| crystal | case | functional | remark | result |
|---|---|---|---|---|
| Ti–O bond cleavage in Ti(OH)2F-OTi(OH)3 (a cluster model of TiO2) by HF together with H3O⁺ in aqueous solution | 3 additional explicit water molecules, 1 M preassociated etchant, incoming ligand binds to the metal first | r2SCAN-D4/SMD//B3LYP-D4 | this method missed its lab check; the metal has fewer neighbors than in many solids, so may react far more easily than its film; the metal may hold too few waters; ωB97M-V's barriers on metals are below measured ones; forms with a further bridge, which can be much lower, were left out | overall free-energy barrier ΔG‡ (25 °C, largest climb from the reactants or any earlier minimum) 64.4 kJ/mol; log10(k_Eyring/s⁻¹) per bond at 25 °C with 1 mol/L pre-associated etchant 1.5 |
| B-N bond hydrolysis of B(NH2)(OH)-NHB(NH2)2 (BN cluster model) in water | 3 additional explicit water molecules, pure water, associative mechanism | DLPNO-CCSD(T)/CBS//B3LYP-D4 plus ωB97M-V/SMD solvation | this method missed its lab check | overall free-energy barrier ΔG‡ (25 °C, largest climb from the reactants or any earlier minimum) 94.1 kJ/mol; log10 of the pseudo-first-order Eyring rate constant per bond in s⁻¹ at 25 °C in pure water -3.7 |
| wet-etch step cleaving the Si-H bond of SiH2(GeH3)-H (SiGe cluster model) with OH⁻ and N(CH3)4⁺ in water | 3 extra explicit H2O, [preassociated etchant] = 1 M, associative mechanism | ωB97M-V/C-PCM//B3LYP-D4 | this method missed its lab check | overall free-energy barrier ΔG‡ (25 °C, largest climb from the reactants or any earlier minimum) 58.5 kJ/mol; log10(k_Eyring/s⁻¹) per bond at 25 °C with 1 mol/L pre-associated etchant 2.5 |
| Ge(OH)3–OGe(OH)3 + H2O (aqueous Ge–O cleavage, GeO2 cluster model) | 2 additional explicit water molecules, pure water, associative mechanism | LC-ωPBE-D3(BJ)/SMD//B3LYP-D4 | this method missed its lab check | overall free-energy barrier ΔG‡ (25 °C, largest climb from the reactants or any earlier minimum) 63.3 kJ/mol; log10 of the pseudo-first-order Eyring rate constant per bond in s⁻¹ at 25 °C in pure water 1.7 |
| aqueous cleavage of the Si-H bond of Si-H at a corner of a ten-atom cage cut from silicon and capped with H, as on a (111) face (a cluster model of silicon) by F⁻ with NH4⁺ | 3 extra explicit H2O, [preassociated etchant] = 1 M, associative mechanism | ωB97M-V/C-PCM//B3LYP-D4 | this method missed its lab check | overall free-energy barrier ΔG‡ (25 °C, largest climb from the reactants or any earlier minimum) 137.6 kJ/mol; log10(k_Eyring/s⁻¹) per bond at 25 °C with 1 mol/L pre-associated etchant -11.3 |
| Si–N bond-breaking reaction between HF2⁻ and a cluster mimicking silicon nitride (SiF3-NHSiH3) under aqueous conditions | 6 additional explicit water molecules, 1 M etchant, associative mechanism | r2SCAN-D4/SMD//B3LYP-D4 | this method missed its lab check; rough, as its top isn't a saddle; ωB97M-V's Si-N barriers are far below those from measured etch rates | overall free-energy barrier ΔG‡ (25 °C, largest climb from the reactants or any earlier minimum) 35.8 kJ/mol; common logarithm of the transition-state theory (TST) rate per bond per second in 1 molar etchant at 25 °C 6.5 |
| Al-P bond breaking by H3PO4(aq) in AlP modeled as an AlCl2(H2O)-PH2 cluster | extra explicit H2O: 3, etchant: 1 mol/L, path: alternative to lowest found, mechanism: metal binds incoming group first | PBE0-D3(BJ)/SMD//B3LYP-D4 | this method missed its lab check; rough, as a constrained structure stands in for a saddle; the metal has fewer neighbors than in many solids, so may react far more easily than its film; the metal may hold too few waters; ωB97M-V's barriers on metals are below measured ones | overall free-energy barrier ΔG‡ (25 °C, largest climb from the reactants or any earlier minimum) 44.7 kJ/mol |
| SiH2(GeH3)–GeH3 + H2O (aqueous Si–Ge cleavage, SiGe cluster model) | 1 further explicit water, in pure water, an alternative to the lowest path found, direct path with no adduct | r2SCAN-D4/SMD//B3LYP-D4 | this method missed its lab check; ωB97M-V's barriers for Ge and SiGe are far above those from measured etch rates | overall free-energy barrier ΔG‡ (25 °C, largest climb from the reactants or any earlier minimum) 140.2 kJ/mol |
| the aqueous cleavage of the Si-B bond of Si(OH)3-BH3⁻ (a cluster model of boron-doped silicon) by F⁻ | 3 further explicit waters, etchant at 1 mol/L, a second alternative to the lowest path found, dissociative path | r2SCAN-D4/SMD//B3LYP-D4 | this method missed its lab check; continuum solvation is poor at so high a charge | overall free-energy barrier ΔG‡ (25 °C, largest climb from the reactants or any earlier minimum) 131.7 kJ/mol |
| aqueous-phase scission of the gallium–oxygen bond in Ga(OH)F(H2O)-OGa(OH)2(H2O) (a molecular model for Ga2O3) by H2O2 (whose oxygen–oxygen bond stays intact) | microsolvated by 3 extra waters, 1 mol/L etchant, metal binds the entering ligand first | PBE0-D3(BJ)/SMD//B3LYP-D4 | this method missed its lab check; the metal has fewer neighbors than in many solids, so may react far more easily than its film; the metal may hold too few waters; ωB97M-V's barriers on metals are below measured ones; forms with a further bridge, which can be much lower, were left out | overall free-energy barrier ΔG‡ (25 °C, largest climb from the reactants or any earlier minimum) 34.5 kJ/mol; common logarithm of the transition-state theory (TST) rate per bond per second in 1 molar etchant at 25 °C 6.7 |
| aqueous-phase scission of the silicon–oxygen bond in Si(OH)2F-OSiH3 (a molecular model for SiO2) by the OH⁻ ion | 4 additional explicit water molecules, 1 M etchant, associative mechanism | LC-ωPBE-D3(BJ)/SMD//B3LYP-D4 | this method missed its lab check | overall free-energy barrier ΔG‡ (25 °C, largest climb from the reactants or any earlier minimum) 61.5 kJ/mol; common logarithm of the transition-state theory (TST) rate per bond per second in 1 molar etchant at 25 °C 2.0 |
| the aqueous cleavage of the W-O bond of WO2(OH)-OWO2OH (a cluster model of WO3) by H3PO4 | no further explicit waters, etchant at 1 mol/L, a path on which the metal first binds the new group | ωB97M-V/SMD//B3LYP-D4 | this method missed its lab check; rough, as its top isn't a saddle; the metal has fewer neighbors than in many solids, so may react far more easily than its film; the metal may hold too few waters; ωB97M-V's barriers on metals are below measured ones; forms with a further bridge, which can be much lower, were left out | overall free-energy barrier ΔG‡ (25 °C, largest climb from the reactants or any earlier minimum) 31.7 kJ/mol; common logarithm of the transition-state theory (TST) rate per bond per second in 1 molar etchant at 25 °C 7.2 |
| aqueous-phase scission of the tungsten–oxygen bond in WO2(OH)-OWO2OH (a molecular model for WO3) by the HF2⁻ ion | microsolvated by 4 extra waters, 1 mol/L etchant, metal binds the entering ligand first | ωB97M-V/SMD//B3LYP-D4 | this method missed its lab check; the metal has fewer neighbors than in many solids, so may react far more easily than its film; the metal may hold too few waters; ωB97M-V's barriers on metals are below measured ones; forms with a further bridge, which can be much lower, were left out | overall free-energy barrier ΔG‡ (25 °C, largest climb from the reactants or any earlier minimum) 56.9 kJ/mol; common logarithm of the transition-state theory (TST) rate per bond per second in 1 molar etchant at 25 °C 2.8 |
| MoO2(OH)–OMoO2OH + H2O (aqueous Mo–O cleavage, MoO3 cluster model) | hydrolytic cleavage in neat water with 3 additional explicit waters | r2SCAN-D4/SMD//B3LYP-D4 | this method missed its lab check; the metal has fewer neighbors than in many solids, so may react far more easily than its film; the metal may hold too few waters; ωB97M-V's barriers on metals are below measured ones; forms with a further bridge, which can be much lower, were left out | overall free-energy barrier ΔG‡ (25 °C, largest climb from the reactants or any earlier minimum) 24.6 kJ/mol; log10 of the pseudo-first-order Eyring rate constant per bond in s⁻¹ at 25 °C in pure water 8.5 |
| reaction of the F⁻ anion with ScCl2(H2O)–OSc(OH)2(H2O) (model compound for Sc2O3) that cleaves the Sc–O linkage in water | extra explicit H2O: 3, etchant: 1 mol/L, path: alternative to lowest found, mechanism: metal binds incoming group first | ωB97M-V/C-PCM//B3LYP-D4 | this method missed its lab check; the metal has fewer neighbors than in many solids, so may react far more easily than its film; the metal may hold too few waters; ωB97M-V's barriers on metals are below measured ones; forms with a further bridge, which can be much lower, were left out | overall free-energy barrier ΔG‡ (25 °C, largest climb from the reactants or any earlier minimum) 65.0 kJ/mol |
| Si–Ge bond cleavage in Si(GeH3)3-GeH3 (SiGe cluster model) by HF2⁻ and NH4⁺ in aqueous solution | adduct-free direct pathway, 1 M etchant as a preformed complex, 3 added explicit waters | LC-ωPBE-D3(BJ)/SMD//B3LYP-D4 | this method missed its lab check; ωB97M-V's barriers for Ge and SiGe are far above those from measured etch rates | overall free-energy barrier ΔG‡ (25 °C, largest climb from the reactants or any earlier minimum) 130.9 kJ/mol; log10(k_Eyring/s⁻¹) per bond at 25 °C with 1 mol/L pre-associated etchant -10.1 |